Calculated properties

α-cristobalite SiO2(101) with 4.9 NH2 per nm², etch step (*O)3Si(NH2) + HF(g) → (*O)3SiF + NH3(g) (HF replacing NH2), in-plane cell area of 1.63 nm²
functional: transition-state theory on HSE06-D3(BJ)//r2SCAN+rVV10 with a ωB97M-V cluster correction
remark: r2SCAN+rVV10 missed its lab check on barriers; the surface is metastable, as it has a lower form
log base 10 of the number of barrier crossings per second per open site from the gas at 25 °C and 1 Torr: -4.4
log base 10 of the number of barrier crossings per second per open site from the gas at 250 °C and 1 Torr: -1.6
log base 10 of the number of barrier crossings per second per open site from the gas at 600 °C and 1 Torr: -0.1
log₁₀[k(25 °C)/s⁻¹] for reaction from the adsorbed complex: -3.7
log₁₀[k(250 °C)/s⁻¹] for reaction from the adsorbed complex: 3.1
log₁₀[k(600 °C)/s⁻¹] for reaction from the adsorbed complex: 6.8

Ge(100) (2×1) dimer surface, one OH and one H per dimer, OH on the same-side atom of successive dimers, reaction O-H* + SiH2Cl2 → O-SiH2Cl* + HCl (first ligand exchange), surface supercell of 1.28 nm²
functional: transition-state theory on RPBE//r2SCAN+rVV10
remark: r2SCAN+rVV10 missed its lab check on barriers; this method's largest rise lies between other states
decadic logarithm of the rate per available site in 1/s, from the gas phase over the barrier, at 1 Torr and 100 °C: -8.1
decadic logarithm of the rate per available site in 1/s, from the gas phase over the barrier, at 1 Torr and 200 °C: -6.3
decadic logarithm of the rate per available site in 1/s, from the gas phase over the barrier, at 1 Torr and 300 °C: -5.1
decadic logarithm of the rate per available site in 1/s, from the gas phase over the barrier, at 1 Torr and 400 °C: -4.2

(110) surface of silicon with one H atop every top-layer Si atom, etch step (*Si)(*SiH)2SiI + I(g) → (*SiH)2SiI2 + *Si• (I• breaking the Si-Si back bond), cell area 1.25 nm²
functional: transition-state theory on rev-vdW-DF2//r2SCAN+rVV10
remark: r2SCAN+rVV10 missed its lab check on barriers; semilocal DFT tends to lower or remove radicals' barriers; without the halogen atom's spin-orbit coupling
log10 of the rate in s⁻¹ at which a free site reacts over the barrier with the gas at 1 Torr, 250 °C: 3.8
log10 of the rate in s⁻¹ at which a free site reacts over the barrier with the gas at 1 Torr, 600 °C: 4.1